Calculated properties

With r2SCAN+rVV10, we obtain for CuFe2GeC2O4F12 in C2/m, monoclinic an atomic volume of 12.8 Å³ per atom.
With r2SCAN+U, we obtain for BaMnCrO6 in P-3m1, trigonal an atomic volume of 15.2 Å³ per atom.
With r²SCAN, we obtain for BaTa3Zn5 in P-3m1, trigonal a density of 8.66 g/cc, a formation energy with respect to competing phases of 47 meV/atom and a DOS(EF) of 0.48 per eV per atom.
Calculations on AgGeSb2 in Cc, monoclinic with r2SCAN+rVV10 yield a density of 6.87 g/cc, a formation energy with respect to competing phases of 55 meV/atom, a cohesive energy of the solid of 3.15 eV/atom and a DOS(EF) of 0.18 per eV per atom.
With r²SCAN, we obtain for Cs3Au3Bi2 in Cmcm, orthorhombic a magnetic moment per atom of 0.00 μB/atom.
With HSE06, we obtain for Cs2MgTe2 in P42/mcm, tetragonal a calculated Eg (direct) of 2.99 eV.
With r²SCAN, we obtain for MgSi3 in Cmcm, orthorhombic a density of 2.17 g/cc, a formation energy with respect to competing phases of 81 meV/atom, a cohesive energy of the solid of 3.92 eV/atom and a DOS(EF) of 0.05 per eV per atom.
Calculations on K5NaHg3PbSn2 in C2/m, monoclinic with r2SCAN+rVV10 yield an atomic volume of 33.7 Å³ per atom.
Calculations on MgNiAl5 in Pmma, orthorhombic with r²SCAN yield a density of 3.19 g/cc, a formation energy with respect to competing phases of 17 meV/atom, a cohesive energy of the solid of 3.70 eV/atom and a DOS(EF) of 0.30 per eV per atom.
Calculations on CuGaAlPN4 in I-4, tetragonal with HSE06 yield a calculated band gap of 3.01 eV.
Calculations on MnTi2F9 in P-3m1, trigonal with r²SCAN yield a density of 2.90 g/cc, a formation energy with respect to competing phases of 12 meV/atom, a cohesive energy of the solid of 5.19 eV/atom and a DOS(EF) of 0.17 per eV per atom.
With r²SCAN, we obtain for Cu2RhO2F in P-3m1, trigonal a magnetic moment per atom of 0.00 μB/atom.
Calculations on Yb2MnFeO6 in P21/c, monoclinic with r²SCAN (remark: not an altermagnet) yield a transport spin polarization for the optimal current direction of 0.00 %, a maximum altermagnetic splitting ΔE_max of 0.00 eV and an average altermagnetic spin splitting of 0.000 eV.
Calculations on Sc2GeSe4 in Fd-3m with G0W0@HSE06 yield a lowest direct QP gap from one-shot GW starting from HSE06 of 1.51 eV and a G0W0 offset of the lowest direct gap above the band gap (HSE06 starting point) of 0.05 eV.
Calculations on LiCdBi in P63mc, hexagonal with r2SCAN+D4 yield an atomic volume of 26.0 Å³ per atom.
Calculations on Cs4(CN)Br3 in R3m, rhombohedral with HSE06 yield a calculated Eg (direct) of 5.70 eV.